Within HSE06 hybrid DFT, orthorhombic C₁₀H₈N₂O₅ (Ima2) is found to have a theoretical smallest valence-to-conduction band separation at the same k-point of 2.10 eV and a theoretical Eg (with SOC) of 2.10 eV. cubic K₂ThNpO₆ (Fm3̄m) was studied in r2SCAN shifted to the HSE06 gap, where its static refractive index n(0) equals 1.98, its high-frequency dielectric constant ε∞ equals 3.91, its index of refraction n for 589 nm light equals 2.03, its Abbe number equals 26, its direct-transition absorption onset at α = 1 × 10⁴ cm⁻¹ equals 4.65 eV and its theoretical E_onset − Eg equals 0.75 eV. Ba2YNbO6 (C2/m) was studied in r2SCAN meta-GGA, where its E above hull equals 0.0 meV/atom, its energy of cohesion equals 6.56 eV/atom and its density equals 6.08 g/cm3. In the lab, Ba2YNbO6 (Fm-3m) shows a density of 6.11 g/cm³. zircon-type HfSiO₄ was studied in GW (G₀W₀@r2SCAN), where its theoretical band-gap energy equals 8.22 eV. Measurements on HfSiO4 (amorphous) find a band gap of 6.0 eV. Within r2SCAN+U shifted to the HSE06 gap, orthorhombic LiMgCrO₄ (Cmcm) is found to have a static refractive index n(0) of 1.96, a high-frequency dielectric constant ε∞ of 3.84, an index of refraction n for 589 nm light of 2.02, a long-wavelength refractive-index anisotropy of 0.147, a birefringence at 589 nm of 0.164 and a direct-transition absorption onset at α = 1 × 10⁴ cm⁻¹ of 4.06 eV. Sr2YCu2CoO7 (Fmmm) was studied in r2SCAN+U, where its dNN(Co–O) equals 1.82 angstrom, its dNN(Cu–O) equals 1.91 angstrom, its dNN(Sr–O) equals 2.37 angstrom and its dNN(Y–O) equals 2.38 angstrom. cubic MnRhCuSn (F4̄3m) was studied in r2SCAN+SOC, where its spin contribution to the magnetization equals 0.81 T. Within r2SCAN+rVV10, AuSb3S (P21/m) is found to have a CIE 1976 lightness of 86, a CIELAB a* of 1, a b* (CIELAB color) of 0.00 and a C* value in CIELAB color space of 1. monoclinic Tl₅AcS₄ (C2/m) was studied in r2SCAN+rVV10, where its thallium 6s occupation number per atom equals 1.7, its thallium 6s band centre (filled states only, valence band top at zero) equals -4.76 eV, its thallium 6p occupation number per atom equals 1.1, its actinium 6d occupation number per atom equals 1.8, its actinium 5f occupation number per atom equals 0.5 and its actinium 5f band centre (filled states only, valence band top at zero) equals -2.86 eV. monoclinic InSnS₂Br (P2₁/m) was studied in r2SCAN+rVV10, where its atomic volume equals 27.7 A^3/atom. Within r2SCAN meta-GGA, tetragonal La₂SnO₂ (I4/mmm) is found to have an average QTAIM atomic volume of La of 21.6 Å³, an average QTAIM atomic volume of Sn of 49.1 Å³ and an average QTAIM atomic volume of O of 13.7 Å³. GdMgPd (P-62m) was studied in r2SCAN meta-GGA, where its gadolinium 5d occupation number per atom equals 2.3, its DOS-weighted average of E − EF over occupied Gd 5d states equals -2.05 eV, its gadolinium 4f occupation number per atom equals 7.0, its DOS-weighted average of E − EF over occupied Gd 4f states equals -5.67 eV, its palladium 4d occupation number per atom equals 9.4 and its DOS-weighted average of E − EF over occupied Pd 4d states equals -3.42 eV. tetragonal BaLa₂Mn₂O₇ (I4/mmm) was studied in HSE06 hybrid DFT, where its size of the largest magnetic moment inside any manganese atomic sphere equals 3.50 μ_B. Within r2SCAN+rVV10, triclinic C₁₄H₂₈N₂O₄ (P1̄) is found to have a ⟨q_Bader⟩(C) of 0.28 e, a ⟨q_Bader⟩(H) of 0.13 e, a ⟨q_Bader⟩(O) of -1.28 e and a ⟨q_Bader⟩(N) of -1.20 e. TaRh2 (Pnma) was studied in r2SCAN meta-GGA, where its wavelength of the reflectance dip equals 520 nm and its reflectance at the local minimum of the reflection spectrum equals 51 %. hexagonal ScIrIn (P6̄2m) was studied in r2SCAN meta-GGA, where its magnitude of e²qQ/h at the In site equals 187 MHz and its highest In NQR frequency equals 30.1 MHz.